Computed values

the gas-phase dissociative electron attachment e⁻ + NiI → Ni⁻ + I / CCSD(T)//ωB97X-D3(BJ) (remark: not checked against measurements; includes a large, rough spin-orbit shift) / thermochemical threshold energy at 0 K 1.70 eV
the gas-phase dissociative electron attachment e⁻ + Mo(C4H6)(CO)3 → Mo(C4H6)(CO)2⁻ + CO, ligand: butadiene / PBE0-D3(BJ)//ωB97X-D3(BJ) (remark: not checked against measurements) / thermochemical threshold energy at 0 K 0.57 eV
electron-induced dipolar dissociation of gaseous CH2ClBr into H⁻ and CHClBr⁺ / ωB97M-V//ωB97X-D3(BJ) (remark: not checked against measurements) / thermochemical threshold energy at 0 K 11.44 eV
the gas-phase dissociative ionization e⁻ + MoO2Cl2 → MoO2Cl⁺ + Cl + 2 e⁻ / ωB97M-V//ωB97X-D3(BJ) (remark: not checked against measurements) / thermochemical threshold energy at 0 K 13.54 eV
the gas-phase dissociative electron attachment e⁻ + Me2C=CH2 → CH3C(CH2)2 + H⁻, parent molecule: isobutene / ωB97M-V//ωB97X-D3(BJ) (remark: not checked against measurements) / thermochemical threshold energy at 0 K 3.00 eV
gas-phase ion-pair dissociation e⁻ + SnBrI2 → SnI2⁺ (rearranged) + Br⁻ + e⁻ / ωB97M-V//ωB97X-D3(BJ) (remark: not checked against measurements) / thermochemical threshold energy at 0 K 7.06 eV
the gas-phase ion-pair formation e⁻ + Hf(iPr)Cl3 → HfCl3⁻ + iPr⁺ + e⁻ / B2GP-PLYP-D3(BJ)//ωB97X-D3(BJ) (remark: not checked against measurements) / thermochemical threshold energy at 0 K 9.08 eV
the gas-phase ion-pair formation e⁻ + CH2=NH → H2CN⁺ (rearranged) + H⁻ + e⁻, parent molecule: methanimine / CCSD(T)//ωB97X-D3(BJ) (remark: not checked against measurements) / thermochemical threshold energy at 0 K 10.36 eV
dissociative attachment process e + FeCl2 → Cl + FeCl⁻ in the gas phase / CCSD(T)//ωB97X-D3(BJ) (remark: not checked against measurements) / thermochemical threshold energy at 0 K 3.05 eV
the gas-phase dissociative electron attachment e⁻ + Pt(MeCp)Me → PtMe⁻ + MeCp / ωB97M-V//ωB97X-D3(BJ) (remark: not checked against measurements; a ground state's spin is unsure) / thermochemical threshold energy at 0 K 1.09 eV
the gas-phase dissociative ionization e⁻ + ReBr3 → ReBr2 + Br⁺ + 2 e⁻ / B2GP-PLYP-D3(BJ)//ωB97X-D3(BJ) (remark: not checked against measurements) / thermochemical threshold energy at 0 K 14.52 eV
InF2 + Br⁺ + 2e⁻ channel in the electron ionization of gas-phase InF2Br / B2GP-PLYP-D3(BJ)//ωB97X-D3(BJ) (remark: not checked against measurements) / thermochemical threshold energy at 0 K 14.78 eV
gas-phase dissociative ionization e⁻ + Si(nBu)F2 → SiF2 + nBu⁺ (rearranged) + 2 e⁻ / CCSD(T)//ωB97X-D3(BJ) (remark: not checked against measurements) / thermochemical threshold energy at 0 K 8.76 eV
fragmentation of a free TeS molecule into the Te⁻ anion and atomic sulfur upon electron capture / B2GP-PLYP-D3(BJ)//ωB97X-D3(BJ) (remark: not checked against measurements) / thermochemical threshold energy at 0 K 1.39 eV
the gas-phase dissociative electron attachment e⁻ + Rh(OAc)3 → Rh(OAc)2⁻ + OAc / r2SCAN-D4//ωB97X-D3(BJ) (remark: not checked against measurements) / thermochemical threshold energy at 0 K 1.57 eV
gas-phase ion-pair formation e⁻ + ZnCl(NEtMe) → ZnCl⁻ + NEtMe⁺ (rearranged) + e⁻ / PBE0-D3(BJ)//ωB97X-D3(BJ) (remark: not checked against measurements) / thermochemical threshold energy at 0 K 5.95 eV
gas-phase dissociative ionization e⁻ + GaMe(OMe)2 → GaMe(OMe)⁺ + OCH3 + 2 e⁻ / CCSD(T)//ωB97X-D3(BJ) (remark: not checked against measurements) / thermochemical threshold energy at 0 K 10.60 eV
gas-phase DI channel e⁻ + ReS3 → 2e⁻ + ReS2⁺ + S / B2GP-PLYP-D3(BJ)//ωB97X-D3(BJ) (remark: not checked against measurements; spin-contaminated; a ground state's spin is unsure) / thermochemical threshold energy at 0 K 13.47 eV
the gas-phase dissociative electron attachment e⁻ + Zn(SMe) → Zn + SMe⁻ / r2SCAN-D4//ωB97X-D3(BJ) (remark: not checked against measurements) / thermochemical threshold energy at 0 K -0.59 eV
dissociative attachment process e + WCl(NH2) → Cl + W(NH2)⁻ in the gas phase / ωB97M-V//ωB97X-D3(BJ) (remark: not checked against measurements; a ground state's spin is unsure) / thermochemical threshold energy at 0 K 3.99 eV
electron ionization of gaseous Ru(CO)2(PF3) with neutral loss of Ru(CO)(PF3) to leave CO⁺ and 2 free electrons / r2SCAN-D4//ωB97X-D3(BJ) (remark: not checked against measurements; a ground state's spin is unsure) / thermochemical threshold energy at 0 K 15.79 eV
gas-phase DEA reaction GaH(OH)2 + e⁻ → Ga(OH)2 + H⁻ / PBE0-D3(BJ)//ωB97X-D3(BJ) (remark: not checked against measurements) / thermochemical threshold energy at 0 K 2.64 eV
gas-phase dissociative electron attachment e⁻ + Si2H5(NiPr2) → SiH3SiH2NCH(CH3)2 + iPr⁻, parent molecule: (diisopropylamino)disilane / B2GP-PLYP-D3(BJ)//ωB97X-D3(BJ) (remark: not checked against measurements) / thermochemical threshold energy at 0 K 3.72 eV
gas-phase dissociative ionization e⁻ + Zn(OH)(iPr-amd) → Zn(OH)⁺ + iPr-amd + 2 e⁻, iPr-amd: N,N'-diisopropylacetamidinato / B2GP-PLYP-D3(BJ)//ωB97X-D3(BJ) (remark: not checked against measurements) / thermochemical threshold energy at 0 K 12.52 eV